Simulation summary

WSiC₂ in P6₃mc, (112̄0) surface plane, 7.8 Å film by GGA-PBE -> mean distance to the nearest neighbour 1.902 Å, distance between the film's outermost nuclei 6.426 Å, shortest distance between two atoms 1.810 Å
In2GaAlO6 in P-6m2, neutral In vacancy, 30-atom cell by GGA-PBEsol -> mean outward shift of the defect site's first shell of neighbours 0.250 Å, largest shift of a host atom 0.267 Å
InGaPSb in P3m1, (112̄0) surface plane, 8.4 Å film by GGA-PBE -> electron affinity 3.86 eV
WC in P6₃/mmc, (101̄0) surface plane, 10.1 Å film by GGA-PBEsol -> calculated band gap 0.00 eV; vs lab value: bulk WC (P-6m2): band gap 0 eV (a metal, no gap)
diamond-cubic Ge, (001) surface plane, 14.4 Å film, hydrogen-capped by r²SCAN -> electron affinity 3.87 eV
Mn₃O₄ in I4₁/amd, substitutional tin impurity at the manganese site (Sn_Mn) (site 1 of 2), 1 in 12 by GGA-PBEsol -> lattice constant a 5.743 Å, lattice constant c 9.442 Å, mean distance from the doped site to its 4 nearest neighbours 2.135 Å, change in volume per atom 3.432 %
Ga₃NAs₂ in Cm by RPBE -> calculated band gap 0.00 eV
CdZnTe₂ in P3m1, (112̄0) surface plane, 4.5 Å film by GGA-PBE -> ionization energy 5.62 eV
YAgO₂ in P6₃/mmc, under +1.2% of biaxial strain in the (0001) plane (on the ordered crystal's own axes) by HSE06@PBE -> calculated widest gap near the Fermi level 3.811 eV, calculated gap between filled and empty levels 3.811 eV
cubic CsSrCl3 in Pm-3m by PET-OMAD-S (machine-learned potential) -> volume 35.3 Å³/atom
karrooite (MgTi₂O₅), (001) surface plane, 15.0 Å film by SevenNet-l3i5 (machine-learned potential) -> surface energy 1.05 J/m2
β-LiPb by GGA-PBEsol -> density of states within about 0.2 eV of the Fermi level 0.341 states/eV per atom, mean Fermi velocity 13.98 10⁵ m/s
HfZr₂N₃ in I4/mmm, (001) surface plane, 20.4 Å film by GGA-PBE -> density of states within about 0.2 eV of the Fermi level 0.334 states/eV per atom
Cd2V2O7 in C2/m, (110) surface, 10.9 Å film by rSCAN (remark: doubtful: it includes the strain energy of another functional's geometry) -> surface energy 0.53 J/m2
B20 MnSi by BLYP -> net magnetic moment 0.44 μB/atom; vs lab value: saturation moment per atom 0.2 μB (magnetization measurement)
Ta₂NbAsC₂ in Pm by r²SCAN -> calculated band gap 0.00 eV